MgSe in Cmc2_1, no. 36 by HSE06 => calculated band gap 3.0 eV; vs measured: MgSe (zincblende, F-43m): band gap 4.0 eV
Hg3Te2Se in C2, no. 5 by r2SCAN+rVV10 => bulk modulus 24 GPa